Computed values

With DFT (LDA), we obtain for $\mathrm{V_{In}}^{0}$ (9-fold site) in Sn$_{4}$Ga$_{2}$In$_{5}$ (C2/m) (relative to the pure elements, supercell of 33 atoms) (remark: doubtful: it includes the strain energy of another functional's geometry) a formation energy of 0.63 eV.
Calculations on $\mathrm{V_{Y}}^{0}$ in TaLu$_{2}$YO$_{7}$ (Cmcm) (relative to the pure elements, supercell of 44 atoms) with PET-OMat-S (machine-learned potential) yield a formation energy of 13.07 eV.
With r2SCAN+SOC, we obtain for a neutral V vacancy (site 1 of 2) in TiV5Sb2 (P-4m2) (32-atom cell, from the pure elements) (remark: doubtful: it includes the strain energy of another functional's geometry) a formation energy of 1.54 eV.
With rVV10, we obtain for $\mathrm{Se_{i}}^{0}$ in ordered GaTe$_{0.125}$Se$_{0.625}$S$_{0.25}$ (P3m1) (relative to the pure elements, supercell of 48 atoms) a formation energy of 0.86 eV.
With AM05, we obtain for a neutral Au-on-Sn antisite (site 2 of 3) in AuCu5Sn3Bi3 (P3m1) (36-atom cell, from the pure elements) (remark: doubtful: it includes the strain energy of another functional's geometry) a formation energy of 0.63 eV.
With DFT (r2SCAN), we obtain for a neutral Pb vacancy (site 1 of 3) in Pb3Sn3Se2Te4 (Cm) (36-atom cell, from the pure elements) (remark: doubtful) a formation energy of 1.24 eV.
With DFT (r2SCAN), we obtain for $\mathrm{In_{Pt}}^{0}$ in In$_{3}$Pt$_{2}$Y$_{2}$ (C2/m) (relative to the pure elements, supercell of 28 atoms) a formation energy of 1.88 eV.
Calculations on $\mathrm{V_{Ti}}^{0}$ (12-fold site) in CoTi$_{6}$S$_{2}$ (P31m) (relative to the pure elements, supercell of 27 atoms) with DFT (LDA) (remark: doubtful: it includes the strain energy of another functional's geometry) yield a formation energy of 2.60 eV.